DFT results

According to HSE06 ΔSCF on r²SCAN+rVV10 geometries, a C atom (in C9H24HfN3; bonded to 3 H and N; one of 3 alike) of the adsorbed product of the step O-H* + Hf(NEtMe)4 → O-Hf(NEtMe)3* + HNEtMe on OH-terminated α-cristobalite SiO2(101) bearing 4.9 single Si–OH groups per square nanometer (adsorbate coverage of 0.61 per nm²) (remark: its lab check passed, but had no case like this; the product may have lower forms) has a C 1s BE (vs. E_vac of the adsorbate-free surface, one-point calibration to experiment) of 290.58 eV.
According to ωB97M(2)//PBE0-D3(BJ), the gas-phase reaction Pb(OiPr)4 → PbH(OiPr)3 + Me2CO (remark: not checked against measurements) has a reaction enthalpy at 298 K of 46.5 kJ/mol.
According to r2SCAN, an O atom (bonded to 2 In and 1 Ga at 1.84 to 2.14 Å) in amorphous 1:1:2 indium-gallium-zinc oxide (pristine, quenched model 3) (remark: such values missed their lab check; a learned potential made the glass) has an oxygen-17 quadrupolar coupling C_Q of 5.41 MHz and an EFG asymmetry parameter η of 0.39.
At the detailed balance with unit sticking on optB88-vdW//rev-vdW-DF2 level, C2H2 adsorbed on Si-terminated t-MoSi2(112) (remark: the same calculation in rev-vdW-DF2 missed its lab check on binding energies) shows a log10 k_des (s⁻¹) at 200 °C of -5.8, a log10 k_des (s⁻¹) at 300 °C of -1.8 and a log10 k_des (s⁻¹) at 400 °C of 1.1.
At the r2SCAN level, polar orthorhombic ZrO2 whose cation sites are 3.12% Y and 3.12% Sc, with 1.56% of the O sites vacant to compensate (fully relaxed, one Zr30YScO63 special quasirandom structure (SQS), single-domain, x_1 along the long axis and x_3 along P, with P referenced to fluorite) (remark: not checked against measurements) shows an elastic modulus C11 of 341 GPa, an elastic modulus C22 of 375 GPa, an elastic modulus C33 of 376 GPa, an elastic modulus C23 of 126 GPa, an elastic modulus C13 of 104 GPa and an elastic modulus C12 of 135 GPa.
According to ωB97M-V/SMD//B3LYP-D4 with no outer waters, aqueous [Ag(S2O3)2]³⁻ (linear, singlet, ligand bound by 2 S; ligand, in any protonation state: thiosulfate) has an IAO charge on Ag of 0.51 e and a mean intrinsic atomic orbital (IAO) charge per S2O3 ligand of -1.75 e.
According to optB88-vdW//rev-vdW-DF2, H2O* + Cl* → HCl* + OH* on the Mo/N-terminated β-Mo2N(001) surface (remark: the same calculation in rev-vdW-DF2 missed its lab check; a lower minimum lies just before the saddle; the top lies below the separated reactants or products) has a reaction barrier referenced to the separately adsorbed reactants of 1.30 eV.
At the PBEsol level, the band of the Si-H stretch of SiH bonded to three Si (3 modes per cell) at the reacting site after the step AsH3(g) → AsH2* + H* (at two bonded surface atoms (bare Si and bare Si)) on Si(110) with adsorbed H covering the rest of the surface (cell area 1.3 nm²) (remark: the product may have lower forms) shows a mean bond distance of the stretching bonds of 1.508 Å.
At the r2SCAN level, a Zn atom (neighbours O at 1.88, 1.93, 1.98 and 2.32 Å; nearest metal In at 2.80 Å; 4.78 Å from the defect) at an O vacancy holding one H (charge 0; as H on metal; the missing O was bonded to 2 In and 2 Zn; nearest metals Zn at 1.7 Å, Zn at 1.7 Å, In at 2.7 Å, Ga at 3.0 Å and In at 3.2 Å) in amorphous InGaZnO4 quenched at 270 K/ps (remark: not checked against measurements; a learned potential made the glass; the structure isn't a minimum in HSE06; it may ionize in a larger cell; the isotropic part lacks core polarization; this form is never the stable one in HSE06) shows an A_iso(⁶⁷Zn) of -0.7 MHz, a ⁶⁷Zn hyperfine principal value (smallest in magnitude) of -3.7 MHz, an intermediate-magnitude ⁶⁷Zn A-tensor principal component of -9.3 MHz and a principal ⁶⁷Zn HFCC (largest in magnitude) of 11.0 MHz.
According to r²SCAN+rVV10, polar orthorhombic (Pca21) ZrO2 with N on 3.12% of the anion sites and compensating vacancies on 1.56% of the O sites ((111) film, ε_biaxial = 0%, Zr32O61N2 per cell) has a mean atomic charge of Zr from Bader analysis of 2.67 e, a mean atomic charge of O from Bader analysis of -1.35 e and a mean atomic charge of N from Bader analysis of -1.69 e.
At the HSE06 on r²SCAN+rVV10 geometries level, charge-compensated Sm-doped tetragonal HfO2 (P42/nmc) with Sm on 6.25% of cation sites and vacancies on 1.56% of O sites (fully relaxed, single Hf30Sm2O63 SQS) (remark: not checked against measurements; the tetragonal cell is distorted, and is tetragonal only on average; 4f levels left out) shows a HOMO energy relative to the polar Pca2_1 phase, anion-aligned of -0.08 eV and a CBO with respect to the polar Pca21 phase, aligned at the anions of 1.1 eV.
At the ωB97M-V//ωB97X-D3(BJ) level, gaseous TeH(SMe) (name: hydrido(methanethiolato)tellurium) shows a weight of Te-centered 5p orbitals in the vertical-ionization hole orbital of 92 % and an RMS radius of the orbital vacated by vertical ionization of 1.7 Å.
According to PBE0-D3(BJ)//ωB97X-D3(BJ), the gas-phase dissociative ionization e⁻ + MoSF4 → MoF4⁺ + S + 2 e⁻ (remark: not checked against measurements) has a minimum energy thermochemically required for the reaction at 0 K of 13.12 eV.
At the r2SCAN level, Ni2VAl in Fm-3m (remark: not checked against measurements; the lattice has imaginary phonons at 295 K in one or more functionals) shows an Al p-orbital share of the PDOS at E_F of 7 %, a V s-orbital share of the PDOS at E_F of 1 %, a V d-orbital share of the PDOS at E_F of 47 %, a Ni s-orbital share of the PDOS at E_F of 2 %, a Ni p-orbital share of the PDOS at E_F of 1 % and a Ni d-orbital share of the PDOS at E_F of 42 %.
At the HSE06 level, copper at the germanium position (CuGe) in zinc blende Ge0.5Si0.5 in F-43m (ordered host, defect in charge state -1) (remark: rough, as its electronic state depends on the k-points) shows a Cu–Si distance to the 4 nearest Si neighbors of 2.29 Å.
According to DD-PBE0 on HSE06 geometries, P on N's site in β-Si3N4 in P63/m (charge -1, spin 1/2, on the N site with 3 Si at a mean 1.74 Å, about C1 symmetry, nucleus: Si with 3 N at 1.75 to 1.76 Å, 1 P at 2.18 Å and 1 Si at 2.45 Å, with the most spin) (remark: this charge is never the stable one; the isotropic part lacks core polarization) has a ²⁹Si isotropic hyperfine coupling constant of -273 MHz and an anisotropic ²⁹Si hyperfine constant b (A∥ = a + 2b) of -34.2 MHz.
According to RPBE-D3//r²SCAN+rVV10, AlCl3 adsorbed on the clean β-Ga2O3(010) surface (coverage 0.73 per nm², reacted: split into AlCl2 (on Ga and O) and Cl (on Ga), 1 Al-Cl bond opened) (remark: not checked against measurements; counts from the monomer, though the vapour can be largely dimers; the surface is metastable, as it has a lower form; other products may be lower) has an adsorption energy of the reacted state relative to the gas-phase molecule (negative if exothermic) of -3.96 eV.
At the harmonic transition-state theory on r²SCAN+rVV10//rev-vdW-DF2 level, the conversion of adsorbed CHCHCHC and adsorbed oxygen into adsorbed CCHCHC and adsorbed OH on Ru(0001) (remark: the same calculation in rev-vdW-DF2 missed its lab check on barriers) shows a log10 of the forward rate constant in site⁻¹ s⁻¹ at 200 °C and unit coverages of -2.7, a log10 of the forward rate constant in site⁻¹ s⁻¹ at 300 °C and unit coverages of 0.2, a log10 of the forward rate constant in site⁻¹ s⁻¹ at 400 °C and unit coverages of 2.1 and a log₁₀(k_−1/s⁻¹), reverse step, per site with θ = 1 for each reacting adsorbate, T = 300 °C of 4.4.
At the PBE0-D3(BJ)//ωB97X-D3(BJ) level, gaseous SiF2Br2 (name: dibromodifluorosilane) (remark: not checked against measurements) shows an EA (adiabatic) of 1.01 eV and a vertical electron detachment energy of the anion of 2.92 eV.
According to DD-RSH-CAM, tin at the barium position (SnBa) in tetragonal BaTiO3 (remark: the perfect host is probably unstable at 0 K) has a nearest-neighbour distance d_NN of Sn (neighbour: O), charge +2 of 2.04 Å, a Δr(Sn) from the lattice site, q = +2 of 0.95 Å, a nearest-neighbour distance d_NN of Sn (neighbour: O), charge +1 of 2.10 Å, a Δr(Sn) from the lattice site, q = +1 of 0.84 Å, a nearest-neighbour distance d_NN of Sn (neighbour: O), charge 0 of 2.25 Å and a Δr(Sn) from the lattice site, q = 0 of 0.59 Å.
According to r²SCAN+rVV10, a Pca2_1 ZrO2 (101) slab in vacuum (8 cation layers) (P ∥ c, 1 H2O(ads) per face, 37 Å² cell) (remark: not checked against measurements) has a bulk energy difference ΔE, parent phase minus monoclinic (P21/c) phase of 34.8 meV per cation.
At the B2GP-PLYP-D3(BJ)//ωB97X-D3(BJ) level, the gas-phase ion-pair formation e⁻ + GeH3Et → GeH3⁻ + C2H5⁺ + e⁻ (remark: not checked against measurements) shows a minimum energy thermochemically required for the reaction at 0 K of 9.71 eV.
According to r²SCAN-D4/SMD//B3LYP-D4, the aqueous cleavage of the Si-Si bond of Si(AsH2)(SiH3)(OH)-SiH3 (a cluster model of silicon with arsenic) by water (in pure water, 3 extra waters treated explicitly, associative pathway other than the most favorable one found) (remark: this method missed its lab check) has a Gibbs energy of activation at 25 °C taken as the largest increase from the reactants or any preceding minimum of 105.5 kJ/mol.
At the RPBE//rev-vdW-DF2 level, *Al(C2H5)Br → *Al(C2H5) + *Br on Al3Ti(110) (Al-terminated) (remark: this method puts whole depositions too far uphill) shows a surface reaction energy ΔE, each adsorbate in its own cell of 0.10 eV.
According to ωB97M-V//ωB97X-D3(BJ), electron-impact dissociative attachment of BBr3(CO) gas forming BBr2(CO) and Br⁻ (remark: not checked against measurements) has a minimum energy thermochemically required for the reaction at 0 K of -0.57 eV.
According to r2SCAN, an O atom (bonded to 3 In; 3.43 Å from the defect) at an O vacancy holding one H (charge +1; as H on metal; the missing O was bonded to 2 In, 1 Ga and 1 Zn; nearest metals In at 2.1 Å, Zn at 2.2 Å, In at 2.2 Å, Ga at 2.5 Å and Zn at 3.0 Å) in amorphous 2:1:1 indium-gallium-zinc oxide (remark: such values missed their lab check; a learned potential made the glass) has an oxygen-17 quadrupolar coupling C_Q of 4.14 MHz and an EFG asymmetry parameter η of 0.71.
According to r2SCAN, an O vacancy near the interface of amorphous HfO2 on amorphous InGaZnO4 (0.7 Å into the amorphous InGaZnO4 from interface 1, at a site bonded to 1 Hf + 1 In + 1 Zn) (remark: one site in one model; a nearby site is lower; a lower state of another sort isn't counted; a lower structure may be missing; the same calculation in HSE06 missed its lab check) has a defect effective U parameter centered on charge state +1 of -0.41 eV.
At the r²SCAN+rVV10//rev-vdW-DF2 level, the reaction CH3OH* → CH2OH* + H* on Mo(110) precovered with 2.3 (Cp) per nm² (1.75 nm² cell) (remark: not checked against measurements) shows a surface reaction energy ΔE, each adsorbate in its own cell of -0.65 eV.
According to r²SCAN-D4/SMD//B3LYP-D4 with 12 explicit outer waters, the reaction [Ru(H2O)6]³⁺ + HO2⁻ ⇌ [Ru(HO2)(H2O)5]²⁺ + H2O in aqueous solution (ligand, in any protonation state: peroxide) (remark: the same calculation in ωB97M-V/SMD missed its lab check; the method's mean absolute error on like measurements is 1.9 log units) has a common logarithm of the equilibrium binding constant at 25 °C of 15.6.
At the HSE06-D3(BJ)//r²SCAN+rVV10 level, the reaction Ni* + 2 Cl* + 2 pyridine(g) → NiCl2(py)2(g) (py = pyridine) at the added Ni atom (originally bonded to 4 Cl) on NiCl2(10-14) with one added NiCl2 unit (1.44 nm² cell) (remark: not checked against measurements; a structure isn't fully relaxed; another spin state is close in energy) shows an energy of the overall reaction per atom removed of -1.17 eV.
At the r2SCAN level, vacancy-mediated nickel diffusion in cubic TaC in Fm-3m (C-site substitutional–vacancy pair, vacancy also on the C site) (remark: this method missed its lab check) shows a Q at fixed vacancy concentration of 2.66 eV.
At the PBEsol on rescaled r²SCAN geometries level, a freestanding (110) thin film (t = 0.67 nm) of cubic Rh in Fm-3m (thickness: 5 atomic layers, top-side adsorbate: ordered N at 9.8 atoms/nm², temperature: 300 K, transport direction: [1-10]) (remark: not checked against measurements; functionals differ widely on its moments) shows a ballistic conductance per unit width G/W of 11.9 G₀/nm, a conductance per unit cross-section in the ballistic limit of 1.38 ×10¹⁵ S/m², a ballistic conductance per unit area normalised by its bulk value of 0.594, a bulk-normalized conductivity (CRTA, same τ as bulk) of 0.319 and a fraction of the adsorbate-free film's ballistic conductance along the same lattice direction of 0.743.